DFT results

## Pd2CoRb2S4 (space group No. 69)
DFT-HSE06 results
calculated energy gap: 1.98 eV

## hexagonal GaYO3 (space group No. 185)
DFT-HSE06 results
calculated energy gap: 4.74 eV

## Cd3In2S6 (space group R3)
DFT-HSE06 results
calculated energy gap: 2.28 eV

## Ga2Al4O8(O2) (space group Pnnm)
DFT-r2SCAN results
calculated energy gap: 4.29 eV